Computed values

[PBEsol] w-GaN:In with In at 33.3% of cation sites, (0001) film, in-plane biaxial strain 0%, a single quasi-random Ga₃₂In₁₆N₄₈ configuration (remark: not checked against measurements): lattice parameter a = 3.299 Å, cell length c = 5.359 Å
[r²SCAN-D4//ωB97X-D3(BJ)] gas-phase dissociative electron attachment e⁻ + BMe(NH2) → BMe + NH2⁻ (remark: not checked against measurements): thermochemical threshold Eth(0 K) = 4.31 eV
[r2SCAN] m-zirconia, Zrᵢ, q = +4 (remark: such values missed their lab check): initial-state O 1s ΔBE referenced to the defect-free host (1 atom, distance to defect center 2.0 Å, algebraic minimum over 2 nonequivalent sites at that distance) = 1.36 eV, initial-state ΔEB(O 1s) w.r.t. perfect crystal (one atom at r = 2.0 Å from defect center, higher-valued of 2 site types at this r) = 1.66 eV, initial-state O 1s ΔBE referenced to the defect-free host (1 atom, distance to defect center 2.1 Å, algebraic minimum over 2 nonequivalent sites at that distance) = 0.96 eV, initial-state ΔEB(O 1s) w.r.t. perfect crystal (one atom at r = 2.1 Å from defect center, higher-valued of 2 site types at this r) = 1.10 eV, O 1s initial-state CLS (binding-energy scale, perfect-crystal reference) of one atom at a distance of 2.2 Å from the defect centre = 1.12 eV, O 1s initial-state CLS (binding-energy scale, perfect-crystal reference) of one atom at a distance of 2.4 Å from the defect centre = 0.93 eV
[r²SCAN-D4/SMD//B3LYP-D4] V–O bond cleavage in VO(OH)₂-OVO(OH)₂ (a cluster model of V₂O₅) by H₃PO₄ in aqueous solution, extra explicit waters: 3, etchant: 1 M, path: new group binds to the metal first (remark: this method missed its lab check; in ωB97M-V/SMD it lies below a neighboring minimum, so is no barrier from that side; includes the metal's uptake of water; the metal may hold too few waters; forms with a further bridge, which can be much lower, were left out): free energy of the hydrogen-transfer transition state TS2 with respect to the isolated reactants at 25 °C = 25.4 kJ mol⁻¹
[optB88-vdW//r²SCAN+rVV10] clean TiN (100) facet, reaction MoOF4 → MoF4* + O*, slab cell with a surface area of 1.16 nm² (remark: not checked against measurements): reaction energy before product desorption, relative to the separated reactants = -3.61 eV
[r2SCAN] added La atom in a-ZrO₂, +3 charge state, average over supercells (remark: a learned potential made the glass; a saddle is unconfirmed): Bader net charge qB of La at the top of the migration barrier = 2.11 e, M_tot (migration transition state) = 0 μB, shortest interatomic distance to La at the migration transition state = 2.21 Å, transition-state strain energy of the glass matrix for migration = 8.88 eV
[a collision-limit estimate on PBE0-D3(BJ)] the gas-phase reaction [SnEt2]2 → 2 SnEt2 (remark: not checked against measurements): upper limit of log10 k∞ (k∞ in s⁻¹) at 200 °C = 3.8, upper limit of log10 k∞ (k∞ in s⁻¹) at 300 °C = 6.4, upper limit of log10 k∞ (k∞ in s⁻¹) at 400 °C = 8.3
[ωB97X-D3(BJ)] gaseous GeF4(OMe2), name: (dimethyl ether)tetrafluorogermanium: maximum F-Ge-O angle = 180 degrees
[rev-vdW-DF2//r²SCAN+rVV10] otherwise unpassivated Si(001)-(2×1), reaction H* + Br* → HBr(g) (recombinative desorption) at the two atoms of one dimer (Si-H and Ge-Br), lateral cell area of 2.36 nm² (remark: r2SCAN+rVV10 missed its lab check on barriers; a lower path may exist; no saddle was found): activation barrier = 2.21 eV
[r2SCAN] bcc Mo(001) / Ru-terminated CsCl-type RuAl(001) junction, from bottom to top, strain no more than 2.8%, close-packed rows aligned (remark: this method missed its lab check; an idealized interface): work of adhesion between the lower Mo and the upper RuAl = 7.13 J/m2
[B2GP-PLYP-D3(BJ)//ωB97X-D3(BJ)] MoCl → Mo + Cl (gas phase) (remark: not checked against measurements): D_0 = 3.84 eV
[r2SCAN] β-Si3N4 [P63/m], O on N's site next to interstitial O, charge -1, Cs symmetry, atom: the defect's O with the longer distance to its nearest Si, with 2 Si as neighbours (remark: the structure may be metastable in r2SCAN): maximum eigenvalue of the atom's 3×3 on-site Hessian block (all other atoms frozen) = 44.9 eV/Å², on-site IFC (intermediate axis, other atoms fixed) = 16.0 eV/Å², smallest eigenvalue of the on-site force-constant matrix with all other atoms held fixed = 7.74 eV/Å²
[HSE06 on r²SCAN+rVV10 geometries] polar orthorhombic (Pca21) Hf0.5Zr0.5O2 with Sn on 6.25% of the cation sites, stress-free, one quasi-random Hf15Zr15Sn2O64 cell, uniform polarization reversal with oxygen crossing the cation planes, through Pbcm (remark: not checked against measurements): energy barrier to polarisation reversal, ΔEb = 180.8 meV per formula unit
[PBEsol] Hf₀.₅Zr₀.₅O₂ with the monoclinic P21/c structure and 6.25% cationic substitution by Si, Hf₁₅Zr₁₅Si₂O₆₄ SQS supercell, one configuration, matched to the polar phase's (001) plane at -1% biaxial strain, own lowest-energy orientation (remark: not checked against measurements; the monoclinic phase is strongly distorted): ⟨ε^S⟩, static relative permittivity = 19.6, out-of-plane static permittivity at fixed strain, long axis along the film normal and twofold axis in plane = 17.7, direction-averaged optical permittivity = 5.03, lowest principal static dielectric constant at constant strain = 17.2, intermediate principal value of the clamped static dielectric tensor = 18.5, ε_max^S (static, largest principal value) = 23.1
[LC-ωPBE-D3(BJ)/SMD//B3LYP-D4] aqueous cleavage of the Si-H bond of Si(OSiH3)3-H (a cluster model of silicon's native oxide) by HF with HCl, reactants plus 3 explicit H2O, preformed etchant complex conc. 1 M, associative mechanism (remark: this method missed its lab check; the change with temperature is unreliable): log10 of the per-bond transition state theory rate in s⁻¹ at 80 °C with 1 M preformed etchant complex = -1.8
[PBEsol + Landauer transport] interstitial C at the asymmetric 53° grain boundary (12 -10 -2 3)/(-4 -6 10 13) in hcp Ru, rank 1 among 123 sites, lowest MLIP energy first, solute density 0.77 nm⁻² (remark: the same calculation in r2SCAN missed its lab check on pure metals' clean boundaries): ΔγGB (specific resistance change from the clean GB) = -0.005 fΩ m², RA product = 0.782 fΩ m², mean electron reflection probability for incidence from the (12 -10 -2 3) grain = 51.6 %, mean electron reflection probability for incidence from the (-4 -6 10 13) grain = 58.9 %, Landauer G/A = 0.7062 ×10¹⁵ S/m²